Simulation summary

KNa2MnS4 (I-42m) | r²SCAN+rVV10 shifted to the HSE06 gap | refractive index perpendicular to the c axis at 589 nm 3.15 | RI at 589 nm (along c) 2.98
BaTiF6 (R-3, No. 148) | r²SCAN shifted to the HSE06 gap | refractive index perpendicular to the c axis at 589 nm 1.54 | RI at 589 nm (along c) 1.55
Bi2Se2Cl7 (P4/n, No. 85) | r²SCAN+rVV10 shifted to the HSE06 gap | refractive index perpendicular to the c axis at 589 nm 3.14 | RI at 589 nm (along c) 2.24
RbIn2PaBr8 (P2/m, No. 10) | r²SCAN+rVV10 shifted to the HSE06 gap | refractive index at 589 nm at 48° to the c axis 1.84 | refractive index for 589 nm light polarised parallel to the b-axis 2.14 | index of refraction at 589 nm along a principal axis tilted 28° from a 2.02
Sr2BiAlS5 (Cmc21, No. 36) | r²SCAN shifted to the HSE06 gap + spin-orbit coupling | refractive index for 589 nm light polarised parallel to the a-axis 2.87 | refractive index for 589 nm light polarised parallel to the b-axis 2.75 | RI at 589 nm (along c) 2.76
LiBiW2O8 (P2/c, No. 13) | r²SCAN shifted to the HSE06 gap + spin-orbit coupling | index of refraction at 589 nm along a principal axis tilted 4° from a 2.32 | refractive index for 589 nm light polarised parallel to the b-axis 2.34 | n(589 nm) nearly ⊥ ab 2.51
Tl3Ac2PuS6 (C2/m, No. 12) | r²SCAN+rVV10 shifted to the HSE06 gap | n(589 nm) nearly ⊥ ab 2.38 | refractive index for 589 nm light polarised parallel to the b-axis 2.41 | index of refraction at 589 nm along a principal axis tilted 4° from a 2.42
CsVCl3 (P63/mmc, No. 194) | r²SCAN+U+rVV10 shifted to the HSE06 gap | refractive index perpendicular to the c axis at 589 nm 1.77 | RI at 589 nm (along c) 1.83